DFT results

WSe2 grown in a hydrogen ambient (10^−4 bar, 800 °C, anion share 0.6) with Nb at a doping level of 10^20.35 cm⁻³ and given a post-growth anneal at 675 °C was studied in VASP (PBEsol with hybrid band edges), where its base-10 logarithm of the hole concentration per cm³ equals 20.35, its acceptor level measured from the valence-band edge equals 0.139 eV, its log10 of the solubility limit in cm⁻³ equals 20.59 and its solute supersaturation Δμ equals -0.116 eV.
Within DD-r2SCANH with spin-orbit coupling, arsenic trioxide [No. 33] is found to have a theoretical band gap of 6.05 eV. Measurements on As2O3 (monoclinic, P21/c) find a band gap of 4.0 eV.
ThLa3N4 [No. 221] was studied in DFT-r2SCAN, where its lowest optical phonon frequency at Γ equals -102 cm-1 and its ω_max(Γ) without LO-TO splitting equals 332 cm-1.
Within our DFT code (PBE), a layer of Au3Ni on the (0001) face of rhenium (strain +0.5%, temperature 400 °C) is found to have an ε_d of -3.82 eV, a lowest energy of exchange with the subsurface layer of 0.88 eV, an energy of CO adsorption of -1.35 eV, a metal–CO stretching wavenumber at the top site of 467 cm-1 and a C–O stretch frequency of on-top CO of 2027 cm-1.
Al2O3: α-Al2O3 with 1 Cl and 1 N added, and 3 O removed, structure 83323b was studied in our DFT code (PBEsol), where its ΔE vs. initial structure equals 0.15 eV.
Ni4NdCa3 [No. 6] was studied in DFT-r2SCAN, where its E_form equals -0.12 eV/atom.
ZrCl4 [Pca21] was studied in r2SCAN+rVV10, where its mass density equals 2.85 g/cc, its decomposition energy (negative if stable) equals -430 meV/atom and its E_coh per atom equals 4.41 eV/atom. As measured, ZrCl4 (P2/c) has a cohesive energy of 4.28 eV per atom (heats of formation). As measured, ZrCl4 (monoclinic, P2/c) has a density of 2.803 g/cm³ (288 K).
cubic spinel zinc gallate was studied in DFT-r2SCAN, where its hydrogenic donor binding energy equals 39.27 meV, its donor Bohr radius equals 17.2 Å and its static permittivity ε_s in the screened Coulomb potential of a point charge equals 10.5.
Within RPBE, the (010) PtGdGe surface [No. 62] is found to have a DFT-RPBE N2 dissociation barrier relative to the adsorbed molecule of 1.54 eV, an E_a(N2(g) dissociative adsorption, RPBE) of 1.32 eV, a RPBE dissociative adsorption energy of N2 (adjacent fragments) of -0.53 eV, a N2 dissociation TS energy (RPBE) of 1.32 eV and a ΔE_ads of undissociated N2 at the RPBE level of -0.22 eV.
Within vdW-DF-cx, the (0001) surface of HfSnO3 [R-3] is found to have an E_surf of 0.11 J/m2.
potassium strontium vanadate [No. 62] was studied in DFT-r2SCAN, where its energy gain on self-trapping of an excess electron equals 1.00 eV, its depth of the electron polaron state below the conduction band minimum equals 2.14 eV and its E_CBM − E_level for an electron self-trapped on vanadium equals 2.14 eV.
Within our DFT code (PBE), Rh/Ni/Ru(0001) under −2% strain at 190 °C is found to have an ε_d of -1.79 eV, a lowest energy of exchange with the subsurface layer of -0.11 eV, an energy of CO adsorption of -1.95 eV and a C–O stretch frequency of on-top CO of 2035 cm-1.